Simulation summary

With r2SCAN, we obtain for NaZnSnSb (P212121) (temperature: 300) a κ_L along c at 300 K (r2SCAN-BTE) of 1.38 W m⁻¹ K⁻¹.

Calculations on tetragonal Cu2HgTiSe4 (P-42m) (temperature: 300) with r2SCAN yield a κ_L along c at 300 K (r2SCAN-BTE) of 1.30 W m⁻¹ K⁻¹.

Calculations on tetragonal MgZnS2 (P-4m2) (temperature: 300, grain: 20) with r2SCAN yield a κ_L along c at 300 K (r2SCAN-BTE) of 15.05 W m⁻¹ K⁻¹.

Calculations on orthorhombic MgAl2SiN4 (Pmn2_1) (temperature: 300) with r2SCAN yield a κ_L along c at 300 K (r2SCAN-BTE) of 105.92 W m⁻¹ K⁻¹.